ZnPt [Pm-3m] / GGA-PBEsol / computed Eg 0.00 eV
monoclinic Tl2PdHgCl6 [C2/m, #12] / r2SCAN+rVV10 (remark: doubtful: it includes the strain energy of another functional's geometry) / formation energy -0.94 eV per atom
tetragonal TiTa2Cr [P4/mmm, #123] / revTPSS / density of states N(E) averaged over approximately EF ± 0.2 eV 1.484 states/eV per atom / average Fermi velocity 3.422 10⁵ m/s
orthorhombic Ba2Zn [Amm2, #38] / GGA-PBEsol / softest optical mode frequency at q = 0 (negative if unstable) 52.23 cm⁻¹